Simulation summary

gas-phase reaction between SiH<sub>2</sub>Cl<sub>2</sub> and atomic F yielding SiHCl<sub>2</sub> and HF by abstraction
functional: ωB97X-D3(BJ)
S(products) − S(reactants) at 298 K and 1 bar: 24.8 J/(mol K)
change in zero-point energy on reaction: -0.6 kJ mol⁻¹

Al(N(CH3)2) adsorbed on Al/Rh-terminated RhAl(110) precovered with 15.8 Al per nm², 1.01 nm² cell
functional: r²SCAN+rVV10//rev-vdW-DF2
remark: the same calculation in rev-vdW-DF2 missed its lab check on clean surfaces; the surface itself rearranges
E<sub>f</sub> (vs. Al(s), CH<sub>4</sub>(g), NH<sub>3</sub>(g), H<sub>2</sub>(g)): 1.45 eV
adsorption energy penalty vs. the clean surface (positive = weaker binding): 1.38 eV

zinc blende SiGe, Zn<sub>Si</sub>, an ordered alloy, charge -1, spin 1/2, about Cs symmetry, nucleus: Ge with 3 Si at 2.38 to 2.41 Å and 1 Zn at 2.39 Å, 3.93 Å from the atom with the most spin, mean of 2 alike
functional: PBEsol on HSE06 geometries
remark: probably depends on the cell's size; the isotropic part lacks core polarization
isotropic component of the germanium-73 hyperfine tensor: -2.68 MHz
uniaxial part (A∥ − A<sub>iso</sub>)/2 of the Ge-73 hyperfine tensor: -1.37 MHz

reaction Ir(acac)3* → Ir(acac)2* + acac* on Ir(111) precovered with 1.9 acac per nm², 1.61 nm² cell, acac: acetylacetonate
functional: harmonic transition-state theory on r²SCAN+rVV10//rev-vdW-DF2
remark: the same calculation in rev-vdW-DF2 missed its lab check on clean surfaces' barriers; an adsorbed state may be short-lived; the barrier may be too high, as the path starts above the reactants' lowest state; DFT didn't follow the whole path; may be too fast, as any rise to the separated fragments isn't counted
log10 k<sub>fwd</sub> (s⁻¹) at 200 °C: -6.9
log10 k<sub>fwd</sub> (s⁻¹) at 300 °C: -4.1
log10 k<sub>fwd</sub> (s⁻¹) at 400 °C: -2.1